When an O atom (bonded to 3 Ga; 3.10 Å from the defect) at interstitial H (charge +1; as a hydroxyl; nearest metals Ga at 2.4 Å, Ga at 2.5 Å, Ga at 3.0 Å, Ga at 3.1 Å and Ga at 3.2 Å) in am-Ga2O3 is calculated with r2SCAN (remark: not checked against measurements; a learned potential made the glass; without the cell's charged background, about 0.2 eV higher per unit of positive charge; with the core hole its sign may differ), the initial-state chemical shift of the O 1s binding energy from its mean in the defect-free film is 0.04 eV and the initial-state oxygen 1s core-electron binding energy minus that of the same atom without the defect is 0.12 eV.

When an O atom (bonded to 3 In and 1 Ga; 3.54 Å from the defect) at an O vacancy (charge +2; the missing O was bonded to 2 Ga and 1 Zn; nearest metals Zn at 2.2 Å, In at 2.5 Å, Ga at 2.7 Å, Ga at 3.0 Å and Zn at 3.2 Å) in amorphous phase of In-Ga-Zn-O with 2:3:1 cation stoichiometry is calculated with r2SCAN (remark: not checked against measurements; a learned potential made the glass; without the cell's charged background, about 0.2 eV higher per unit of positive charge; with the core hole its sign may differ), the initial-state chemical shift of the O 1s binding energy from its mean in the defect-free film is 0.17 eV and the initial-state oxygen 1s core-electron binding energy minus that of the same atom without the defect is 0.05 eV.

When an O atom (bonded to 3 In and 1 Zn; 3.29 Å from the defect) at an O vacancy holding two H (charge +2; as one H on metal and a hydroxyl; the missing O was bonded to 4 In; nearest metals In at 1.9 Å, In at 2.0 Å, In at 2.4 Å, In at 2.6 Å and In at 3.3 Å) in amorphous InZnO_x (In/Zn = 2/1) is calculated with r2SCAN (remark: not checked against measurements; a learned potential made the glass; includes a lasting rearrangement of the glass; without the cell's charged background, about 0.2 eV higher per unit of positive charge; with the core hole its sign may differ), the initial-state chemical shift of the O 1s binding energy from its mean in the defect-free film is 0.09 eV and the initial-state oxygen 1s core-electron binding energy minus that of the same atom without the defect is 0.12 eV.

We ran r2SCAN on an O atom (bonded to 2 In and 2 Zn; 2.74 Å from the defect) at an O vacancy with one H 4.1 Å away (charge -1; as H on metal; the missing O was bonded to 1 In and 3 Zn; the metals nearest to the vacant site are In at 1.4 Å, Zn at 1.8 Å, Zn at 2.1 Å, Zn at 2.7 Å and Zn at 3.3 Å) in amorphous InZnO_x (In/Zn = 1/3) (remark: not checked against measurements; a learned potential made the glass; it may ionize in a larger cell; metals trap two of the electrons, and in HSE06 such forms are almost never as stable as charge +1; without the cell's charged background, about 0.2 eV higher per unit of positive charge; with the core hole its sign may differ) and found that its initial-state chemical shift of the O 1s binding energy from its mean in the defect-free film is 0.16 eV and its initial-state oxygen 1s core-electron binding energy minus that of the same atom without the defect is -0.01 eV.